{"compound": "isolated Ne⁰–W⁰ atom pair", "system": "CM-frame energies, classical scattering off the repulsive wall of the lowest electronic state found", "method": "scalar-relativistic ωB97M-V", "remark": "not checked against measurements", "momentum-transfer cross section at 100 eV [Å²]": 3.30, "momentum-transfer cross section at 300 eV [Å²]": 1.95, "momentum-transfer cross section at 1000 eV [Å²]": 1.03, "momentum-transfer cross section at 3000 eV [Å²]": 0.514}